Computed values

Formula; Space group; System; Method; Remark; Result
Cs2CuPbF6; Fm-3m; -; LAK; -; "density of electronic states g(E) within roughly 0.2 eV on either side of the Fermi level 0.394 states/eV per atom; spin polarisation in the vicinity of the Fermi level -100 %; maximum spin magnetic moment on a single atom 0.757 μB"
BaSiF6; Fm-3m, No. 225; +4.5% biaxial strain parallel to (001), zero out-of-plane strain; PBEsol; -; half-trace of the in-plane stress tensor (compression negative) 3.952 GPa
CaCu2Ge2; I4/mmm, No. 139; -; PBEsol; -; resistivity ρ at 300 K 9.9 uOhm cm
HfSi2C3; Pmm2, No. 25; -; PBEsol; -; "lowest optical-branch frequency at the BZ center (negative for an imaginary mode) 70.46 cm^-1; Tr(κ_L)/3 at 300 K 35.18 W m-1 K-1; average κ_L at 300 K (isotopically pure) 36.98 W m-1 K-1"
SrAuSi; P63/mmc; -; r2SCAN+D3(BJ); -; density of electronic states g(E) within roughly 0.2 eV on either side of the Fermi level 0.627 states/eV per atom
Mg2NiZn3; R-3m; -; r2SCAN; -; lowest optical-branch frequency at the BZ center (negative for an imaginary mode) 95.88 cm^-1
Mg2In2Se3Te2; P-3m1, No. 164; -; PET-OMAD-S+D3(BJ) (machine-learned potential); -; lowest optical-branch frequency at the BZ center (negative for an imaginary mode) 28.22 cm^-1
Ti3Cu4; I4/mmm, No. 139; uniaxially strained by +1% along [001]; PBEsol; without LO-TO splitting; highest Γ-point phonon frequency 319 cm^-1